Simulation summary

Task: estimate the DFT-PBEsol result for the neutral B vacancy (V_B) (site 2 of 3) in trigonal InB3N4 in P3m1, trigonal (32 atoms/cell).
Answer: D(E) averaged from about 0.4 eV below to about 0.4 eV above E_F 0.252 states/eV per atom

Task: estimate the DFT-PBEsol result for HfPt5Al in P4/mmm.
Answer: D(E) averaged from about 0.4 eV below to about 0.4 eV above E_F 0.359 states/eV per atom

Q: What does DFT-PBEsol give for LiGaSeS in I212121?
A: The Hill-averaged Poisson ratio is 0.311, the polycrystalline longitudinal elastic wave velocity v_l is 4.341 km s⁻¹, the S-wave velocity of the polycrystalline material is 2.273 km s⁻¹ and the Debye characteristic temperature from elastic data is 271.8 K.

Q: What does DFT-PBEsol give for the tetragonal TiAu2(101) surface in I4/mmm, tetragonal (15.8 Å thick film)?
A: The magnetic moment is 0.12 μ_B/atom.

Task: estimate the DFT-PBEsol result for the tetragonal FePt5(101) surface in P4/mmm, tetragonal (8.0 Å thick film).
Answer: surface energy 2.20 J/m²

Task: estimate the vdW-DF2 result for the orthorhombic RuIrO4(010) surface in Cmmm, orthorhombic (12.6 Å thick film).
Answer: work function 6.35 eV

Q: What does PET-OMat-S (machine-learned potential) give for a neutral Mg vacancy (site 1 of 2) in Mg2HfZrRh4 in P4/mmm (32-atom cell, from the pure elements)?
A: The ΔE_f is 2.44 eV.

Task: estimate the HISS+SOC result for the (11-20) surface of Hf2CN4 in P-3m1 (8.8 Å film).
Answer: E_vac − E_CBM 2.50 eV

Q: What does Stillinger-Weber (force field) give for monoclinic Hg6TeSSe4 in Cm, monoclinic?
A: The S-wave velocity of the polycrystalline material is 1.512 km s⁻¹ and the Debye characteristic temperature from elastic data is 165.6 K.

Q: What does r2SCAN+SOC give for In substituting for Pt (In_Pt) in orthorhombic platinum silicide in Pnma, orthorhombic (1 out of 16) (remark: doubtful: it includes the strain energy of another functional's geometry)?
A: The substitution energy is 3.58 eV.

Q: What does DFT-HSE06 give for the monoclinic In6GaSn2(001) surface in C2/m, monoclinic (10.1 Å thick film) (remark: doubtful: it includes the strain energy of another functional's geometry)?
A: The surface energy is 0.38 J/m².

Q: What does DFT-r2SCAN give for N substituting for Se in Pt2AgSe4 in I41/amd (1 in 16)?
A: The D(E) averaged from about 0.4 eV below to about 0.4 eV above E_F is 0.407 states/eV per atom.

Task: estimate the r2SCAN+D3(BJ) result for the neutral Se vacancy (V_Se) (site 2 of 6) in trigonal ordered Hf0.25Zr0.75Se1.5Te0.5 in P3m1, trigonal (supercell size: 36 atoms, reference: pure elements).
Answer: ΔE_f 4.22 eV

Task: estimate the PET-MAD-S 1.6 (machine-learned potential) result for orthorhombic cesium lead chloride in Pnma, orthorhombic.
Answer: ΔE_f -1.79 eV/atom

Q: What does r2SCAN+rVV10 give for Bi substituting for Se (next to 1 Mo and 2 V) in MoVSe4 in Pmma (1 in 16)?
A: The a is 13.09 Å, the lattice parameter b is 3.307 Å, the c lattice constant is 5.768 Å, the average distance from the dopant site to its 3 nearest neighbors is 2.930 Å and the atomic volume change ΔΩ/Ω_0 is 1.653 %.

Q: What does HISS give for the cubic Rb2NaRhF6(110) surface in Fm-3m, cubic (12.0 Å thick film)?
A: The E_vac − E_VBM is 7.57 eV.